DFT (r2SCAN) gives VCr2Si in P42/mmc a reflectance (450 nm) of 64 %, a reflectance (550 nm) of 63 %, a reflectance (633 nm) of 64 % and a reflectance (650 nm) of 64 %.
DFT (r2SCAN) gives CaSn4 in Cmcm a reflectance (450 nm) of 72 %, a reflectance (550 nm) of 75 %, a reflectance (633 nm) of 78 % and a reflectance (650 nm) of 78 %.
DFT (r2SCAN) gives hexagonal BiHfMg14 in P-6m2, no. 187 a reflectance (450 nm) of 77 %, a reflectance (550 nm) of 74 %, a reflectance (633 nm) of 74 % and a reflectance (650 nm) of 74 %.
DFT (r2SCAN) gives Nb2Ru4Zn3 in P-3m1 a reflectance (450 nm) of 62 %, a reflectance (550 nm) of 59 %, a reflectance (633 nm) of 60 % and a reflectance (650 nm) of 60 %.
DFT (r2SCAN) predicts that tetragonal ordered Ag3In0.2Ga0.8 in P4/mmm, no. 123 has a reflectance (450 nm) of 65 %, a reflectance (550 nm) of 89 %, a reflectance (633 nm) of 90 % and a reflectance (650 nm) of 90 %.
DFT (r2SCAN) gives HoIr2 in Fd-3m a reflectance (450 nm) of 66 %, a reflectance (550 nm) of 67 %, a reflectance (633 nm) of 66 % and a reflectance (650 nm) of 66 %.
DFT (r2SCAN) gives Ag3IF3 in C2/m a reflectance (450 nm) of 6 %, a reflectance (550 nm) of 21 %, a reflectance (633 nm) of 35 % and a reflectance (650 nm) of 36 %.
DFT (r2SCAN) gives orthorhombic InMg6Pd5 in Immm, no. 71 a reflectance (450 nm) of 56 %, a reflectance (550 nm) of 63 %, a reflectance (633 nm) of 75 % and a reflectance (650 nm) of 78 %.
DFT (r2SCAN) gives tetragonal Al16La4Ni3 in P4/mmm, no. 123 a reflectance (450 nm) of 61 %, a reflectance (550 nm) of 58 %, a reflectance (633 nm) of 57 % and a reflectance (650 nm) of 57 %.
DFT (r2SCAN) predicts that tetragonal NbTa2Zr in P4/mmm, no. 123 has a reflectance (450 nm) of 49 %, a reflectance (550 nm) of 48 %, a reflectance (633 nm) of 63 % and a reflectance (650 nm) of 65 %.
r2SCAN+rVV10 predicts that orthorhombic AsSr2Zn in Amm2, no. 38 has a reflectance (450 nm) of 35 %, a reflectance (550 nm) of 42 %, a reflectance (633 nm) of 36 % and a reflectance (650 nm) of 35 %.
r2SCAN+rVV10 gives orthorhombic BrI2Pd in Pmmn, no. 59 a reflectance (450 nm) of 37 %, a reflectance (550 nm) of 46 %, a reflectance (633 nm) of 54 % and a reflectance (650 nm) of 56 %.
DFT (r2SCAN) gives Hf2ZnSi in P21/m a reflectance (450 nm) of 40 %, a reflectance (550 nm) of 45 %, a reflectance (633 nm) of 46 % and a reflectance (650 nm) of 45 %.
DFT (r2SCAN) predicts that cubic Pd2ScZr in Fm-3m, no. 225 has a reflectance (450 nm) of 24 %, a reflectance (550 nm) of 54 %, a reflectance (633 nm) of 62 % and a reflectance (650 nm) of 63 %.
r2SCAN+rVV10 gives WMo3Te2Se2S4 in P3m1 a reflectance (450 nm) of 44 %, a reflectance (550 nm) of 42 %, a reflectance (633 nm) of 40 % and a reflectance (650 nm) of 40 %.
DFT (r2SCAN) gives hexagonal Zn5Zr in P6/mmm, no. 191 a reflectance (450 nm) of 43 %, a reflectance (550 nm) of 52 %, a reflectance (633 nm) of 54 % and a reflectance (650 nm) of 53 %.
DFT (r2SCAN) gives tetragonal AsSeTh in P4/nmm, no. 129 a reflectance (450 nm) of 33 %, a reflectance (550 nm) of 25 %, a reflectance (633 nm) of 27 % and a reflectance (650 nm) of 28 %.
DFT (r2SCAN) gives orthorhombic B4Ir3Ru2Y2 in Fmmm, no. 69 a reflectance (450 nm) of 48 %, a reflectance (550 nm) of 47 %, a reflectance (633 nm) of 47 % and a reflectance (650 nm) of 47 %.
DFT (r2SCAN) predicts that tetragonal Al4Pd5Ta in P4/mmm, no. 123 has a reflectance (450 nm) of 29 %, a reflectance (550 nm) of 51 %, a reflectance (633 nm) of 65 % and a reflectance (650 nm) of 65 %.
DFT (r2SCAN) predicts that orthorhombic GeO2Y3 in Immm, no. 71 has a reflectance (450 nm) of 33 %, a reflectance (550 nm) of 32 %, a reflectance (633 nm) of 35 % and a reflectance (650 nm) of 35 %.
DFT (r2SCAN) predicts that monoclinic P3S2SeY6 in C2/m, no. 12 has a reflectance (450 nm) of 23 %, a reflectance (550 nm) of 14 %, a reflectance (633 nm) of 4 % and a reflectance (650 nm) of 6 %.
DFT (r2SCAN) predicts that cubic Ru3Ta in Pm-3m, no. 221 has a reflectance (450 nm) of 66 %, a reflectance (550 nm) of 50 %, a reflectance (633 nm) of 61 % and a reflectance (650 nm) of 62 %.
DFT (r2SCAN) gives tetragonal GeSe4Y5 in I4/m, no. 87 a reflectance (450 nm) of 27 %, a reflectance (550 nm) of 24 %, a reflectance (633 nm) of 17 % and a reflectance (650 nm) of 15 %.
DFT (r2SCAN) predicts that monoclinic HfMg2N6Nb3 in C2/m, no. 12 has a reflectance (450 nm) of 30 %, a reflectance (550 nm) of 44 %, a reflectance (633 nm) of 51 % and a reflectance (650 nm) of 52 %.
DFT (r2SCAN) gives rhombohedral B2Ca3Pt6Si in R-3m, no. 166 a reflectance (450 nm) of 44 %, a reflectance (550 nm) of 49 %, a reflectance (633 nm) of 60 % and a reflectance (650 nm) of 60 %.
DFT (r2SCAN) gives orthorhombic CCo2Nd2Si in Immm, no. 71 a reflectance (450 nm) of 43 %, a reflectance (550 nm) of 51 %, a reflectance (633 nm) of 51 % and a reflectance (650 nm) of 51 %.
DFT (r2SCAN) predicts that rhombohedral C5MoZr4 in R-3m, no. 166 has a reflectance (450 nm) of 41 %, a reflectance (550 nm) of 40 %, a reflectance (633 nm) of 44 % and a reflectance (650 nm) of 44 %.
DFT (r2SCAN) predicts that cubic CoLa4Zn in F-43m, no. 216 has a reflectance (450 nm) of 63 %, a reflectance (550 nm) of 67 %, a reflectance (633 nm) of 66 % and a reflectance (650 nm) of 67 %.
DFT (r2SCAN) predicts that BaSrGa2Ge2 in P63/mmc has a reflectance (450 nm) of 39 %, a reflectance (550 nm) of 44 %, a reflectance (633 nm) of 41 % and a reflectance (650 nm) of 40 %.
DFT (r2SCAN) predicts that NbFeCoIr in Pmmm has a reflectance (450 nm) of 65 %, a reflectance (550 nm) of 65 %, a reflectance (633 nm) of 64 % and a reflectance (650 nm) of 63 %.
DFT (r2SCAN) predicts that tetragonal Rh12Sc3Ta in P4/mmm, no. 123 has a reflectance (450 nm) of 52 %, a reflectance (550 nm) of 63 %, a reflectance (633 nm) of 69 % and a reflectance (650 nm) of 71 %.
DFT (r2SCAN) predicts that orthorhombic LaMgNi2 in Pnma, no. 62 has a reflectance (450 nm) of 57 %, a reflectance (550 nm) of 58 %, a reflectance (633 nm) of 59 % and a reflectance (650 nm) of 59 %.